Simulation summary

When a Zn atom (bonded to 4 O; 3.72 Å from the defect) at an O vacancy (charge 0; the missing O was bonded to 1 In and 3 Zn; nearest metals Zn at 1.7 Å, In at 1.8 Å, Zn at 2.1 Å, Zn at 2.2 Å and Zn at 3.2 Å) in amorphous oxide of In and Zn in the atomic ratio 1:5 is calculated with r2SCAN (remark: not checked against measurements; a learned potential made the glass; includes a lasting rearrangement of the glass; with the core hole its sign may differ), the Zn 1s binding energy shift in the initial-state approximation, relative to the Zn mean in the pristine film is -0.26 eV and the initial-state contribution to the Zn 1s binding energy shift, referenced to the same atom with no defect present is -0.07 eV.
We ran r2SCAN on a Zn atom (bonded to 4 O; 3.95 Å from the defect) at interstitial H (charge -1; as a hydroxyl; nearest metals Zn at 2.4 Å, Zn at 2.5 Å, Ga at 2.5 Å, In at 2.8 Å and Ga at 3.0 Å) in amorphous In-Ga-Zn-O (In:Ga:Zn = 2:1:3) (remark: not checked against measurements; a learned potential made the glass; metals trap two of the electrons, and in HSE06 such forms are almost never as stable as charge +1; includes a lasting rearrangement of the glass; without the cell's charged background, about 0.2 eV higher per unit of positive charge; with the core hole its sign may differ) and found that its Zn 1s binding energy shift in the initial-state approximation, relative to the Zn mean in the pristine film is 0.21 eV and its initial-state contribution to the Zn 1s binding energy shift, referenced to the same atom with no defect present is -0.06 eV.
We ran r2SCAN on a Zn atom (bonded to 4 O; 2.98 Å from the defect) at interstitial H (charge -1; as a hydroxyl; nearest metals Zn at 2.4 Å, Zn at 2.5 Å, Zn at 2.6 Å, Zn at 2.6 Å and Zn at 2.8 Å) in amorphous oxide of Ga and Zn in the atomic ratio 1:5 (remark: not checked against measurements; a learned potential made the glass; it may ionize in a larger cell; metals trap two of the electrons, and in HSE06 such forms are almost never as stable as charge +1; includes a lasting rearrangement of the glass; without the cell's charged background, about 0.2 eV higher per unit of positive charge; with the core hole its sign may differ) and found that its Zn 1s binding energy shift in the initial-state approximation, relative to the Zn mean in the pristine film is 0.47 eV and its initial-state contribution to the Zn 1s binding energy shift, referenced to the same atom with no defect present is 0.14 eV.
We ran r2SCAN on a Zn atom (bonded to 4 O; 3.71 Å from the defect) at an O vacancy holding one H (charge -1; as H on metal; the missing O was bonded to 1 Ga and 3 Zn; nearest metals Zn at 1.7 Å, Ga at 1.9 Å, Zn at 1.9 Å, Zn at 2.0 Å and Zn at 3.5 Å) in amorphous oxide of Ga and Zn in the atomic ratio 1:2 (remark: not checked against measurements; a learned potential made the glass; it may ionize in a larger cell; metals trap two of the electrons, and in HSE06 such forms are almost never as stable as charge +1; without the cell's charged background, about 0.2 eV higher per unit of positive charge; with the core hole its sign may differ) and found that its Zn 1s binding energy shift in the initial-state approximation, relative to the Zn mean in the pristine film is -0.16 eV and its initial-state contribution to the Zn 1s binding energy shift, referenced to the same atom with no defect present is 0.00 eV.
We ran r2SCAN on a Zn atom (bonded to 4 O; 2.81 Å from the defect) at interstitial H (charge +1; as a hydroxyl; nearest metals Ga at 2.4 Å, Ga at 2.5 Å, Zn at 2.8 Å, Zn at 2.8 Å and Ga at 3.0 Å) in amorphous oxide of Ga and Zn in the atomic ratio 1:1 (remark: not checked against measurements; a learned potential made the glass; without the cell's charged background, about 0.2 eV higher per unit of positive charge; with the core hole its sign may differ) and found that its Zn 1s binding energy shift in the initial-state approximation, relative to the Zn mean in the pristine film is 0.12 eV and its initial-state contribution to the Zn 1s binding energy shift, referenced to the same atom with no defect present is 0.32 eV.
We ran r2SCAN on a Zn atom (with a share of the trapped electrons; neighbours O at 1.96, 2.01 and 2.01 Å; nearest metal Zn at 2.80 Å; 1.48 Å from the defect) at an O vacancy (charge 0; the missing O was bonded to 1 In and 3 Zn; nearest metals Zn at 1.5 Å, Zn at 1.5 Å, In at 2.1 Å, Zn at 2.5 Å and Zn at 3.0 Å) in amorphous oxide of In and Zn in the atomic ratio 1:3 (remark: not checked against measurements; a learned potential made the glass; it may ionize in a larger cell; with the core hole its sign may differ) and found that its Zn 1s binding energy shift in the initial-state approximation, relative to the Zn mean in the pristine film is 0.76 eV and its initial-state contribution to the Zn 1s binding energy shift, referenced to the same atom with no defect present is 0.80 eV.
When a Zn atom (bonded to 5 O; 2.69 Å from the defect) at interstitial H (charge -1; as H on metal; nearest metals Zn at 1.7 Å, Zn at 1.7 Å, Zn at 2.6 Å, Zn at 2.7 Å and Zn at 2.9 Å) in amorphous oxide of In and Zn in the atomic ratio 1:2 is calculated with r2SCAN (remark: not checked against measurements; a learned potential made the glass; usually not the lowest form at this charge; includes a lasting rearrangement of the glass; without the cell's charged background, about 0.2 eV higher per unit of positive charge; with the core hole its sign may differ), the Zn 1s binding energy shift in the initial-state approximation, relative to the Zn mean in the pristine film is -0.07 eV and the initial-state contribution to the Zn 1s binding energy shift, referenced to the same atom with no defect present is -0.15 eV.
When a Zn atom (bonded to 3 O; to 4 O without the defect; 2.18 Å from the defect) at an O vacancy holding one H (charge -1; as H on metal; the missing O was bonded to 1 In, 1 Ga and 2 Zn; nearest metals In at 1.7 Å, Zn at 2.1 Å, Zn at 2.2 Å, Ga at 2.6 Å and Ga at 3.5 Å) in amorphous In-Ga-Zn-O (In:Ga:Zn = 1:1:2) is calculated with r2SCAN (remark: not checked against measurements; a learned potential made the glass; metals trap two of the electrons, and in HSE06 such forms are almost never as stable as charge +1; without the cell's charged background, about 0.2 eV higher per unit of positive charge; with the core hole its sign may differ), the Zn 1s binding energy shift in the initial-state approximation, relative to the Zn mean in the pristine film is 0.61 eV and the initial-state contribution to the Zn 1s binding energy shift, referenced to the same atom with no defect present is 0.44 eV.
When a Zn atom (with a share of the trapped electrons; neighbours O at 1.91, 1.96 and 2.48 Å; nearest metal Ga at 2.51 Å; 1.54 Å from the defect) at an O vacancy holding one H (charge -1; as H on metal; the missing O was bonded to 1 In, 1 Ga and 2 Zn; nearest metals Zn at 1.5 Å, Ga at 1.7 Å, Zn at 2.0 Å, In at 2.6 Å and Ga at 3.5 Å) in amorphous In-Ga-Zn oxide (In:Ga:Zn = 1:3:6) is calculated with r2SCAN (remark: not checked against measurements; a learned potential made the glass; metals trap two of the electrons, and in HSE06 such forms are almost never as stable as charge +1; without the cell's charged background, about 0.2 eV higher per unit of positive charge; with the core hole its sign may differ), the Zn 1s binding energy shift in the initial-state approximation, relative to the Zn mean in the pristine film is 0.99 eV and the initial-state contribution to the Zn 1s binding energy shift, referenced to the same atom with no defect present is 0.77 eV.
We ran r2SCAN on a Zn atom (bonded to 4 O; 3.78 Å from the defect) at interstitial H (charge -1; as H on metal; nearest metals Ga at 1.6 Å, Ga at 1.8 Å, Ga at 2.8 Å, In at 3.0 Å and Ga at 3.2 Å) in amorphous In-Ga-Zn-O (In:Ga:Zn = 1:2:1) (remark: not checked against measurements; a learned potential made the glass; usually not the lowest form at this charge; without the cell's charged background, about 0.2 eV higher per unit of positive charge; with the core hole its sign may differ) and found that its Zn 1s binding energy shift in the initial-state approximation, relative to the Zn mean in the pristine film is 0.03 eV and its initial-state contribution to the Zn 1s binding energy shift, referenced to the same atom with no defect present is 0.01 eV.
We ran r2SCAN on a Zn atom (bonded to 4 O; 2.42 Å from the defect) at interstitial H (charge +1; as a hydroxyl; nearest metals Zn at 2.3 Å, Zn at 2.4 Å, In at 2.7 Å, Zn at 2.9 Å and In at 2.9 Å) in amorphous oxide of In and Zn in the atomic ratio 2:1 (remark: not checked against measurements; a learned potential made the glass; without the cell's charged background, about 0.2 eV higher per unit of positive charge; with the core hole its sign may differ) and found that its Zn 1s binding energy shift in the initial-state approximation, relative to the Zn mean in the pristine film is 0.27 eV and its initial-state contribution to the Zn 1s binding energy shift, referenced to the same atom with no defect present is 0.17 eV.
We ran r2SCAN on a Zn atom (bonded to 4 O; 2.68 Å from the defect) at an O vacancy holding one H (charge +1; as H on metal; the missing O was bonded to 1 In, 1 Ga and 1 Zn; nearest metals Ga at 1.9 Å, Zn at 2.2 Å, Zn at 2.7 Å, In at 3.0 Å and Ga at 3.7 Å) in amorphous In-Ga-Zn oxide (In:Ga:Zn = 2:1:2) (remark: not checked against measurements; a learned potential made the glass; without the cell's charged background, about 0.2 eV higher per unit of positive charge; with the core hole its sign may differ) and found that its Zn 1s binding energy shift in the initial-state approximation, relative to the Zn mean in the pristine film is 0.55 eV and its initial-state contribution to the Zn 1s binding energy shift, referenced to the same atom with no defect present is -0.18 eV.